Calculated properties

Task: estimate the HSE result for a Pd dopant on a Zn site in sphalerite (zinc(II) sulfide).
Answer: nearest-neighbour distance dNN of Pd (neighbour: S), charge +1 2.36 Å, off-centre displacement of the Pd atom at charge +1 0.05 Å, nearest-neighbour distance dNN of Pd (neighbour: S), charge 0 2.37 Å, off-centre displacement of the Pd atom at charge 0 0.21 Å, nearest-neighbour distance dNN of Pd (neighbour: S), charge -1 2.37 Å and off-centre displacement of the Pd atom at charge -1 0.05 Å